Calculated properties

Q: What does transition-state theory on r²SCAN+rVV10 give for the reaction O-[C5H13O2Si]* + Ru(EtCp)2 → O-Ru(EtCp)* + [C5H13O2Si]EtCp (Ru(EtCp)2 = bis(ethylcyclopentadienyl)ruthenium) at a full inhibitor layer of trimethoxy(propyl)silane (bound by Si(nPr)(OMe)3 + H* → SiC5H13O2* + CH4O; 2.8 per nm²) on amorphous SiO2 with 4.1 OH/nm² (1.45 nm² cell, gas at 10 Pa) (remark: not checked against measurements; from a constrained structure, not a true saddle; one patch of a glass that a learned potential made; the final products' energy is unknown; the slab has a lower form; with estimated vibrations)?
A: The log10 of the net rate per site in s⁻¹ at 150 °C, ignoring competing reactions is -64.9, the log10 of the net rate per site in s⁻¹ at 250 °C, ignoring competing reactions is -53.1 and the log10 of the net rate per site in s⁻¹ at 350 °C, ignoring competing reactions is -45.1.